Calculated properties

formula  space group  system  functional  remark  calculated bandgap [eV]
ordered In2Te0.5S0.5  C2/m, no. 12  -  HSE06  -  0.00
V5Mo4  I4/mmm, no. 139  -  optPBE-vdW  -  0.00
CaMnOS(100) surface  Cmc2_1, no. 36  3.7 Å slab  HSE06  not the ground state; doubtful: the cells may differ in a second way, such as a distortion that only some of them made, so their differences needn't come from the stated change  2.64
HfZrSn2S8  -  (100) film, about 12 Å thick  HISS  -  1.68